With HSE06, we obtain for RbCeSn₂Cl₈ (C2/m) a computed minimum direct band gap of 4.41 eV.
With r²SCAN, we obtain for LaFe₂B₂ (I4/mmm) a dip position in the reflection spectrum of 620 nm and a R at the reflectance dip of 42 %.
Calculations on C₂₂H₄₂ (P1̄) with r2SCAN+rVV10 shifted to the HSE06 gap yield a direct absorption edge (α = 1 μm⁻¹) of 5.87 eV, a computed blueshift of the absorption onset from the bandgap of 0.12 eV, a direct absorption edge (α = 10 μm⁻¹) of 5.90 eV, a direct optical absorption coefficient α at λ = 589 nm of 0.00 per μm and a η_max of an ideal 0.5 μm thick solar cell (direct transitions only) of 0.0 %.
With r2SCAN+rVV10, we obtain for SrPtSb2 (Cmcm) an elastic tensor component C44 of 16.8 GPa, an elastic tensor component C55 of 21.4 GPa and an elastic tensor component C66 of 27.1 GPa.
Calculations on Cu2CdGeTe4 (I-42m) with r2SCAN+rVV10 yield a Vzz at the Cu nucleus of -0.53 ×10²¹ V/m², an EFG asymmetry (Cu) of 0.00, a magnitude of e²qQ/h at the Cu site of 2.83 MHz, a highest ν_NQR(Cu) of 1.41 MHz, a Vzz at the Cd nucleus of 1.91 ×10²¹ V/m² and an EFG asymmetry (Cd) of 0.00.
Calculations on LaGeF7 (P21/c) with r2SCAN+SOC yield a r2SCAN+SOC band gap of 7.18 eV.
With r2SCAN+rVV10, we obtain for Tl3Cd2I7 (Pbam) an electron effective mass for density of states calculations of 0.29 m₀, an effective density of states in the conduction band at 300 K of 4e+18 cm⁻³, a spacing of the two lowest CBs of 0.73 eV, a valence-band hole effective mass of 0.90 m₀, a valence band DOS mass of 1.5 m₀ and a Nv at 300 K of 4.8e+19 cm⁻³.
Calculations on Hg₃MnO₂F₆ (P3̄m1) with r2SCAN+U+rVV10 yield a ΔEf of -1.70 eV atom⁻¹.
With r²SCAN, we obtain for TlBi₃O₄I₂ (Amm2) an electron effective mass for density of states calculations of 0.42 m₀, an effective density of states in the conduction band at 300 K of 6.9e+18 cm⁻³, a spacing of the two lowest CBs of 0.34 eV, a valence-band hole effective mass of 2.1 m₀, a valence band DOS mass of 5.9 m₀ and a Nv at 300 K of 3.6e+20 cm⁻³.
With r²SCAN, we obtain for Mg₃Co₂In₇ (C2/c) an avg. Bader charge (Mg) of 1.51 e, an avg. Bader charge (Co) of -1.06 e and an avg. Bader charge (In) of -0.34 e.
With r2SCAN+rVV10, we obtain for Li₂TlAlTe₄ (I4̄) a hole effective mass in the ab plane of 0.87 m₀ and a mh* along c of 0.76 m₀.
With r²SCAN, we obtain for Ca₂MgReN₄ (Pmn2₁) an effective mass of holes in the a direction of 1.0 m₀ and a mh* along c of 6.2 m₀.